DFT results

1. intermetallic La$_{3}$Ru$_{2}$Sn$_{7}$ in Cmmm, No. 65: r²SCAN shear modulus 33.9 GPa, elastic modulus 89.1 GPa, Poisson's ratio σ 0.31, ρ 7.74 g/cm3, K 79.2 GPa, universal elastic anisotropy index 0.19
2. C$_{3}$H$_{10}$CdCl$_{3}$N in Pnma, No. 62: r²SCAN+rVV10 shear modulus 8.0 GPa, elastic modulus 20.5 GPa, Poisson's ratio σ 0.28, ρ 2.24 g/cm3, K 15.5 GPa, universal elastic anisotropy index 0.39
3. La2In3 in P4/mbm: r²SCAN shear modulus 26.7 GPa, elastic modulus 68.7 GPa, Poisson's ratio σ 0.29, ρ 6.82 g/cm3, K 52.9 GPa, universal elastic anisotropy index 0.93
4. intermetallic Cu$_{2}$Ag$_{5}$ in I4/mmm, No. 139: r²SCAN shear modulus 33.1 GPa, elastic modulus 90.7 GPa, Poisson's ratio σ 0.37, ρ 10.1 g/cm3, K 114 GPa, universal elastic anisotropy index 1.6
5. Sc3HfP4 in Cmmm: r²SCAN shear modulus 80.4 GPa, elastic modulus 195 GPa, Poisson's ratio σ 0.21, ρ 4.91 g/cm3, K 114 GPa, universal elastic anisotropy index 0.35
6. La$_{2}$MgAu$_{4}$Ge$_{3}$ (lanthanum magnesium gold germanide) in P$\bar{4}$m2, No. 115: r²SCAN shear modulus 38.6 GPa, elastic modulus 102 GPa, Poisson's ratio σ 0.32, ρ 10.2 g/cm3, K 93.4 GPa, universal elastic anisotropy index 0.32
7. V6FeGa in Pm-3: r²SCAN shear modulus 93.3 GPa, elastic modulus 237 GPa, Poisson's ratio σ 0.27, ρ 6.90 g/cm3, K 174 GPa, universal elastic anisotropy index 0.23
8. ZnGa$_{2}$Te$_{2}$Se$_{2}$ in C2, No. 5: r²SCAN+rVV10 shear modulus 24.9 GPa, elastic modulus 62.4 GPa, Poisson's ratio σ 0.25, ρ 5.43 g/cm3, K 41.8 GPa, universal elastic anisotropy index 0.88
9. intermetallic MgAg$_{3}$ in P6$_{3}$/mmc, No. 194: r²SCAN shear modulus 30.1 GPa, elastic modulus 81.1 GPa, Poisson's ratio σ 0.35, ρ 8.27 g/cm3, K 88.2 GPa, universal elastic anisotropy index 0.45
10. Ba2CdB6O12 in R-3: r²SCAN shear modulus 26.4 GPa, elastic modulus 69.4 GPa, Poisson's ratio σ 0.32, ρ 4.18 g/cm3, K 54.7 GPa, universal elastic anisotropy index 4.1
11. intermetallic YPdAu$_{2}$ in Pmmn, No. 59: r²SCAN shear modulus 41.0 GPa, elastic modulus 111 GPa, Poisson's ratio σ 0.35, ρ 13 g/cm3, K 126 GPa, universal elastic anisotropy index 0.46
12. Ba$_{12}$FeSi$_{3}$S$_{20}$ in Pm, No. 6: r²SCAN+rVV10 shear modulus 24.0 GPa, elastic modulus 61.4 GPa, Poisson's ratio σ 0.28, ρ 4.17 g/cm3, K 45.4 GPa, universal elastic anisotropy index 0.09
13. Ba$_{5}$O$_{4}$ (barium oxide) in I4/m, No. 87: r²SCAN+rVV10 shear modulus 29.8 GPa, elastic modulus 75.0 GPa, Poisson's ratio σ 0.26, ρ 5.80 g/cm3, K 52.0 GPa, universal elastic anisotropy index 0.02
14. CuMg$_{14}$ZnO$_{16}$ (copper magnesium zinc oxide) in P4/mmm, No. 123: r²SCAN shear modulus 122 GPa, elastic modulus 294 GPa, Poisson's ratio σ 0.21, ρ 4.03 g/cm3, K 169 GPa, universal elastic anisotropy index 0.24
15. intermetallic Ba$_{5}$Sr$_{3}$ in Cmmm, No. 65: r²SCAN shear modulus 6.3 GPa, elastic modulus 15.4 GPa, Poisson's ratio σ 0.23, ρ 3.22 g/cm3, K 9.5 GPa, universal elastic anisotropy index 2.2
16. Mg$_{3}$Ni$_{3}$PdO$_{8}$ (magnesium nickel palladium oxide) in R$\bar{3}$m, No. 166: r²SCAN+U shear modulus 97.1 GPa, elastic modulus 243 GPa, Poisson's ratio σ 0.25, ρ 5.39 g/cm3, K 162 GPa, universal elastic anisotropy index 0.00
17. intermetallic La$_{2}$MgAg$_{4}$Ga$_{3}$ in P$\bar{4}$m2, No. 115: r²SCAN shear modulus 19.9 GPa, elastic modulus 54.8 GPa, Poisson's ratio σ 0.38, ρ 7.20 g/cm3, K 73.7 GPa, universal elastic anisotropy index 1.3
18. NaLaCoWO$_{6}$ in P2$_{1}$, No. 4: r²SCAN+U shear modulus 61.5 GPa, elastic modulus 161 GPa, Poisson's ratio σ 0.31, ρ 6.86 g/cm3, K 139 GPa, universal elastic anisotropy index 0.04
19. CaBi$_{2}$O$_{4}$ (calcium bismuth oxide) in C2/c, No. 15: r²SCAN shear modulus 21.1 GPa, elastic modulus 51.7 GPa, Poisson's ratio σ 0.23, ρ 7.01 g/cm3, K 29.9 GPa, universal elastic anisotropy index 0.91
20. CaFeSn$_{2}$O$_{6}$ (calcium iron tin oxide) in P4$_{2}$/nmc, No. 137: r²SCAN+U shear modulus 90.0 GPa, elastic modulus 232 GPa, Poisson's ratio σ 0.29, ρ 6.03 g/cm3, K 184 GPa, universal elastic anisotropy index 0.03
21. In$_{2}$GeTe$_{6}$ in C2/c, No. 15: r²SCAN+rVV10 shear modulus 10.2 GPa, elastic modulus 25.1 GPa, Poisson's ratio σ 0.23, ρ 5.23 g/cm3, K 10.4 GPa, universal elastic anisotropy index 3.4
22. intermetallic Zr$_{3}$Zn$_{2}$Ga$_{4}$ in C2/m, No. 12: r²SCAN shear modulus 78.2 GPa, elastic modulus 193 GPa, Poisson's ratio σ 0.23, ρ 7.34 g/cm3, K 119 GPa, universal elastic anisotropy index 0.58
23. intermetallic Sr$_{3}$CaMg$_{4}$ in P4/mmm, No. 123: r²SCAN shear modulus 13.4 GPa, elastic modulus 33.4 GPa, Poisson's ratio σ 0.25, ρ 2.34 g/cm3, K 21.9 GPa, universal elastic anisotropy index 2.3
24. Sc6InSi2 in Immm: r²SCAN shear modulus 50.0 GPa, elastic modulus 124 GPa, Poisson's ratio σ 0.24, ρ 3.81 g/cm3, K 79.0 GPa, universal elastic anisotropy index 0.21
25. intermetallic Sc$_{2}$NiRh in P4/mmm, No. 123: r²SCAN shear modulus 55.8 GPa, elastic modulus 147 GPa, Poisson's ratio σ 0.31, ρ 6.49 g/cm3, K 132 GPa, universal elastic anisotropy index 0.03
26. intermetallic Mg$_{2}$AgSn in P4/mmm, No. 123: r²SCAN shear modulus 12.3 GPa, elastic modulus 34.4 GPa, Poisson's ratio σ 0.40, ρ 5.48 g/cm3, K 55.8 GPa, universal elastic anisotropy index 0.99
27. Co5B16 in Pmma: r²SCAN shear modulus 187 GPa, elastic modulus 457 GPa, Poisson's ratio σ 0.22, ρ 5.17 g/cm3, K 275 GPa, universal elastic anisotropy index 0.15
28. Y2FeNi in Amm2: r²SCAN shear modulus 29.2 GPa, elastic modulus 76.9 GPa, Poisson's ratio σ 0.32, ρ 5.69 g/cm3, K 69.1 GPa, universal elastic anisotropy index 0.81
29. K$_{3}$Si(NO$_{3}$)F$_{6}$ in P6$_{3}$/mmc, No. 194: r²SCAN shear modulus 14.1 GPa, elastic modulus 35.8 GPa, Poisson's ratio σ 0.27, ρ 2.76 g/cm3, K 25.8 GPa, universal elastic anisotropy index 0.55
30. SrAg$_{2}$S$_{2}$ (strontium silver sulfide) in P$\bar{3}$m1, No. 164: r²SCAN shear modulus 25.4 GPa, elastic modulus 66.9 GPa, Poisson's ratio σ 0.32, ρ 5.47 g/cm3, K 60.6 GPa, universal elastic anisotropy index 0.21
31. Ba2Pt4AuGa3 in P-4m2: r²SCAN shear modulus 15.8 GPa, elastic modulus 45.0 GPa, Poisson's ratio σ 0.42, ρ 11.4 g/cm3, K 97.6 GPa, universal elastic anisotropy index 3.3
32. Ti$_{2}$ReB$_{2}$ (titanium rhenium boride) in P4/mbm, No. 127: r²SCAN shear modulus 203 GPa, elastic modulus 485 GPa, Poisson's ratio σ 0.19, ρ 9.06 g/cm3, K 262 GPa, universal elastic anisotropy index 0.05